ZnPt4Gd2Si3 (P-4m2, tetragonal) | DFT-r2SCAN | Gd 5d PDOS per atom integrated over occupied states 2.2 | gadolinium 5d band centre (filled states only, Fermi level at zero) -2.95 eV | Gd 4f PDOS per atom integrated over occupied states 7.1 | gadolinium 4f band centre (filled states only, Fermi level at zero) -5.49 eV | Pt 5d PDOS per atom integrated over occupied states 9.0 | platinum 5d band centre (filled states only, Fermi level at zero) -4.23 eV
PdHgCl6 (P-31c, trigonal) | r2SCAN+rVV10 | Hg 5d PDOS per atom integrated over occupied states 10 | centre of gravity of the occupied Hg 5d states with respect to the top of the valence band -5.18 eV | Pd 4d PDOS per atom integrated over occupied states 8.2 | centre of gravity of the occupied Pd 4d states with respect to the top of the valence band -3.85 eV | Cl 3p PDOS per atom integrated over occupied states 5.4 | centre of gravity of the occupied Cl 3p states with respect to the top of the valence band -2.00 eV
WAmSrNaO6 (Cm, monoclinic) | DFT-r2SCAN | Am 6d PDOS per atom integrated over occupied states 1.1 | centre of gravity of the occupied Am 6d states with respect to the top of the valence band -4.17 eV | Am 5f PDOS per atom integrated over occupied states 6.2 | centre of gravity of the occupied Am 5f states with respect to the top of the valence band -0.69 eV | W 5d PDOS per atom integrated over occupied states 3.0 | centre of gravity of the occupied W 5d states with respect to the top of the valence band -5.57 eV
La3CaN4 (Pm-3m, cubic) | DFT-r2SCAN | La 5d PDOS per atom integrated over occupied states 1.6 | lanthanum 5d band centre (filled states only, Fermi level at zero) -1.66 eV | La 4f PDOS per atom integrated over occupied states 0.2 | lanthanum 4f band centre (filled states only, Fermi level at zero) -1.05 eV | N 2p PDOS per atom integrated over occupied states 4.1 | nitrogen 2p band centre (filled states only, Fermi level at zero) -1.18 eV
InLa3B (Pm-3m, cubic) | DFT-r2SCAN | In 5p PDOS per atom integrated over occupied states 2.3 | indium 5p band centre (filled states only, Fermi level at zero) -0.65 eV | B 2p PDOS per atom integrated over occupied states 2.2 | boron 2p band centre (filled states only, Fermi level at zero) -1.15 eV
In5Rh2 (C2/m, monoclinic) | DFT-r2SCAN | Rh 4d PDOS per atom integrated over occupied states 8.5 | rhodium 4d band centre (filled states only, Fermi level at zero) -2.53 eV | In 5s PDOS per atom integrated over occupied states 1.1 | indium 5s band centre (filled states only, Fermi level at zero) -5.83 eV | In 5p PDOS per atom integrated over occupied states 1.9 | indium 5p band centre (filled states only, Fermi level at zero) -3.77 eV
Pu3K4SbTe8 (R-3m, rhombohedral) | r2SCAN+rVV10 | K 3p PDOS per atom integrated over occupied states 6.0 | centre of gravity of the occupied K 3p states with respect to the top of the valence band -13.97 eV | Pu 6d PDOS per atom integrated over occupied states 2.1 | Pu 5f PDOS per atom integrated over occupied states 5.4 | centre of gravity of the occupied Pu 5f states with respect to the top of the valence band -0.60 eV | Sb 5s PDOS per atom integrated over occupied states 2.0
ScCa2NaTe4 (P2/m, monoclinic) | r2SCAN+rVV10 | Sc 3d PDOS per atom integrated over occupied states 1.6 | centre of gravity of the occupied Sc 3d states with respect to the top of the valence band -2.29 eV | Te 5s PDOS per atom integrated over occupied states 1.8 | centre of gravity of the occupied Te 5s states with respect to the top of the valence band -10.48 eV | Te 5p PDOS per atom integrated over occupied states 5.1 | centre of gravity of the occupied Te 5p states with respect to the top of the valence band -2.03 eV
Zn4CuNi5 (P4/mmm, tetragonal) | DFT-r2SCAN | Ni 3d PDOS per atom integrated over occupied states 9.1 | nickel 3d band centre (filled states only, Fermi level at zero) -1.78 eV | Cu 3d PDOS per atom integrated over occupied states 9.8 | copper 3d band centre (filled states only, Fermi level at zero) -2.86 eV | Zn 3d PDOS per atom integrated over occupied states 10 | zinc 3d band centre (filled states only, Fermi level at zero) -7.45 eV
RhFeCa2O6 (P21/c, monoclinic) | r2SCAN+U | Fe 3d PDOS per atom integrated over occupied states 5.7 | iron 3d band centre (filled states only, Fermi level at zero) -6.04 eV | Rh 4d PDOS per atom integrated over occupied states 6.7 | rhodium 4d band centre (filled states only, Fermi level at zero) -4.22 eV | O 2p PDOS per atom integrated over occupied states 5.1 | oxygen 2p band centre (filled states only, Fermi level at zero) -3.03 eV
Y2AgAu3 (P4mm) | DFT-r2SCAN | Y 4d PDOS per atom integrated over occupied states 2.2 | yttrium 4d band centre (filled states only, Fermi level at zero) -2.84 eV | Ag 4d PDOS per atom integrated over occupied states 9.8 | silver 4d band centre (filled states only, Fermi level at zero) -5.19 eV | Au 5d PDOS per atom integrated over occupied states 9.6 | gold 5d band centre (filled states only, Fermi level at zero) -4.86 eV
Pd5Sr2Ge4 (Cmce, orthorhombic) | DFT-r2SCAN | Pd 4d PDOS per atom integrated over occupied states 9.3 | palladium 4d band centre (filled states only, Fermi level at zero) -3.56 eV | Ge 4s PDOS per atom integrated over occupied states 1.5 | germanium 4s band centre (filled states only, Fermi level at zero) -8.99 eV | Ge 4p PDOS per atom integrated over occupied states 3.0 | germanium 4p band centre (filled states only, Fermi level at zero) -3.39 eV
GaCuSc4 (Cm, monoclinic) | DFT-r2SCAN | Ga 4p PDOS per atom integrated over occupied states 2.8 | gallium 4p band centre (filled states only, Fermi level at zero) -2.08 eV
La5B2O2N4 (C2/m, monoclinic) | DFT-r2SCAN | O 2p PDOS per atom integrated over occupied states 4.8 | oxygen 2p band centre (filled states only, Fermi level at zero) -4.93 eV | N 2p PDOS per atom integrated over occupied states 3.9 | nitrogen 2p band centre (filled states only, Fermi level at zero) -4.27 eV
CaNiVO(PO4)2 (Pnma) | r2SCAN+U | O 2p PDOS per atom integrated over occupied states 5.1 | centre of gravity of the occupied O 2p states with respect to the top of the valence band -3.88 eV
BiRh2Sr5 (I4/mcm, tetragonal) | DFT-r2SCAN | Rh 4d PDOS per atom integrated over occupied states 9.0 | rhodium 4d band centre (filled states only, Fermi level at zero) -1.62 eV | Bi 6s PDOS per atom integrated over occupied states 1.9 | bismuth 6s band centre (filled states only, Fermi level at zero) -10.83 eV | Bi 6p PDOS per atom integrated over occupied states 4.8 | bismuth 6p band centre (filled states only, Fermi level at zero) -2.31 eV